Simulation summary

At the HSE06 level, cobalt at the hafnium position in m-HfO2 (total magnetization (μB): 4 for q = +1, 5 for q = 0, metastable minimum for q = +1) (remark: the same atoms are lower as another defect; may be a broken-symmetry spin state; from an extrapolated curve; such values missed their lab check) shows a Franck–Condon shift d_FC in charge state +1, from the geometry of charge state 0 of 0.93 eV and a Huang–Rhys factor S for relaxation in charge state +1 from the geometry of charge state 0 of 30.